{"compound": "B4CaV", "space_group": "P6/mmm", "method": "r2SCAN meta-GGA", "interband ε_2 at 0.5 eV": 21, "interband ε_2 at 0.75 eV": 22, "interband ε_2 at 1 eV": 24, "interband ε_2 at 1.25 eV": 29, "interband ε_2 at 1.5 eV": 24, "interband ε_2 at 2 eV": 13}
{"compound": "Hg2UF6", "space_group": "P-31m", "method": "r2SCAN+rVV10", "optical absorption per unit volume of a small spherical particle in water between 400 and 700 nm [μm²/μm³]": 4.5, "optical absorption per unit volume of a small spherical particle in water between 700 and 1350 nm [μm²/μm³]": 24}
{"compound": "PdSb3", "space_group": "Im-3", "method": "r2SCAN+rVV10", "plasma energy ħω_p [eV]": 3.65, "r.m.s. Fermi speed [×10⁵ m/s]": 4.99, "product of electrical resistivity ρ and carrier mean free path λ [×10⁻¹⁶ Ω m²]": 19.9}
{"compound": "Bi2Pd3Sb", "space_group": "Cmcm", "method": "r2SCAN meta-GGA", "antimony 5s occupation number per atom": 1.7, "centroid of the occupied Sb 5s PDOS (E_F = 0) [eV]": -9.69, "antimony 5p occupation number per atom": 3.3, "centroid of the occupied Sb 5p PDOS (E_F = 0) [eV]": -3.57}
{"compound": "AlGaPtSc", "space_group": "Cmc2_1", "method": "r2SCAN meta-GGA", "nearest-neighbour bond length d(Pt–Al) [Å]": 2.53, "nearest-neighbour bond length d(Pt–Ga) [Å]": 2.55, "nearest-neighbour bond length d(Sc–Pt) [Å]": 2.77}
{"compound": "Nb3NiO24P6", "space_group": "P1", "method": "HSE06 hybrid DFT", "computed energy band gap [eV]": 2.1}
{"compound": "Cs3F9Fe2", "space_group": "P6_3/mmc", "method": "r2SCAN+U", "V_zz at the Fe nucleus [×10²¹ V/m²]": 2.32, "EFG asymmetry (Fe)": 0.00}
{"compound": "Bi4O19Pd6", "space_group": "I23", "method": "HSE06 hybrid DFT", "computed band gap with SOC [eV]": 0.00}
{"compound": "Fe2La2Ni15", "space_group": "R-3m", "method": "r2SCAN meta-GGA", "volume per atom [Å³/atom]": 13}
{"compound": "AsCaGa", "space_group": "Cmcm", "method": "r2SCAN meta-GGA", "interband ε_2 at 0.5 eV": 2.3, "interband ε_2 at 0.75 eV": 2.1, "interband ε_2 at 1 eV": 2.0, "interband ε_2 at 1.25 eV": 2.1, "interband ε_2 at 1.5 eV": 3.4, "interband ε_2 at 2 eV": 5.5}
{"compound": "KLiSn", "space_group": "I4/mmm", "method": "r2SCAN meta-GGA", "nearest-neighbour Sn–Sn distance [Å]": 2.85, "nearest-neighbour bond length d(Li–Sn) [Å]": 2.88, "nearest-neighbour bond length d(K–Sn) [Å]": 3.68}
{"compound": "Y2Zn17", "space_group": "R-3m", "method": "r2SCAN meta-GGA", "⟨ε_2^inter⟩ (800–2500 nm)": 48}